According to LDA+U, 1T-Sc₂CCl₂ has a volume of 17.1 Å³ per atom.
At the DFT-PBEsol level, intermetallic W₂Ir₃Ru₃ in P-3m1 (remark: without LO-TO splitting) shows a highest zone-center phonon of 269 cm⁻¹.
According to OFR2, intermetallic Cr₁₃Sn₃ in Pm-3m (remark: doubtful) has a calculated band gap of 0.00 eV.
According to rev-vdW-DF2, WVSe4 in Cmm2 has a volume of 20.4 Å³ per atom.
At the PET-OMat-S (machine-learned potential) level, TaNbV2Cr2 in Imm2 shows a volume of 14.6 Å³ per atom.
At the r2SCAN+D3(BJ) level, C₁₆H₆Cl₂N₄ in P2₁/c (at 4 GPa) shows a calculated smallest direct gap of 1.554 eV.
According to HSE03+SOC, intermetallic Ag₄Au₅Zn in P2/m (-0.5% uniaxial strain along [100]) has a calculated band gap of 0.00 eV.
According to DFT-PBEsol, LaCuSb₂O₇Cl in P4/mmm (at 6 GPa) has a spin polarisation near the Fermi level of -20.23 % and a largest spin moment on one atom of 0.560 μB.